Formula & Symmetry & Case & Theory & Remark & Total spin magnetic moment of the cell [μ_B] & Largest atomic spin magnetic moment [μ_B] \\
\hline
trigonal ordered Ga$_{0.5}$Al$_{0.5}$Te$_{0.125}$Se$_{0.875}$ & P3m1, No. 156 & point defect Zn$_\text{Ga}$ (site 2 of 4), 1/16 substitution & rVV10 & doubtful: the moment doesn't fit the electron count, so bands are partly filled on this k-mesh & 0.640 & 0.039 \\
cotunnite HfO2 & Pnma & Au substituting for Hf, 1 in 8 & SOGGA11 & - & 1.004 & 0.308 \\
rhombohedral ordered Mg$_{0.2}$Cd$_{0.8}$Te & R3m, No. 160 & point defect Sb$_\text{Te}$ (site 4 of 5), 1/20 substitution & HSE06 & doubtful: a missing or small moment may come from starting with too little spin, or none & 0.000 & 0.000 \\
tetragonal K$_{2}$ZnF$_{4}$ & I4/mmm, No. 139 & neutral point defect V$_\text{Zn}$, cell size N$_{atoms}$ = 35 & r2SCAN & - & 2 & 0.151 \\
rhombohedral CdAt$_{2}$ & R-3m, No. 166 & neutral point defect V$_\text{Cd}$ (site 1 of 2), cell size N$_{atoms}$ = 24 & r²SCAN+D3(BJ) & - & 2 & 0.231 \\
monoclinic CaGa$_{4}$O$_{7}$ & C2/c, No. 15 & point defect Zn$_\text{Ga}$ (site 2 of 2), 1/8 substitution & PBEsol+D3 & - & 1 & 0.260 \\
MgAl4O7 & C2/c & neutral Al vacancy (site 1 of 2), 48-atom cell & r²SCAN+D3(BJ)-ATM & - & 3 & 0.802 \\
scheelite-type SrMoO4 & I41/a & Hf substituting for Sr, 1 in 4 & LDA & - & 0.000 & 0.000 \\
tetragonal Ba$_{2}$CdSe$_{2}$F$_{2}$ & P-4m2, No. 115 & neutral point defect V$_\text{Ba}$, cell size N$_{atoms}$ = 28 & MS-B86bl & doubtful: the moment doesn't fit the electron count, so bands are partly filled on this k-mesh & 0.666 & 0.077 \\
rhombohedral Na$_{5}$H$_{4}$F & R-3m, No. 166 & neutral point defect V$_\text{Na}$ (site 3 of 3), cell size N$_{atoms}$ = 30 & r2SCAN & - & 1 & 0.143 \\
monoclinic SrCuTaS$_{4}$ & P2$_{1}$/m, No. 11 & point defect Pd$_\text{Cu}$, 1/4 substitution & TASK & - & 1 & 0.531 \\
Ba5Nb4O15 & P-3m1 & In substituting for Nb (3-fold site), 1 in 4 & LDA & - & 2 & 0.384 \\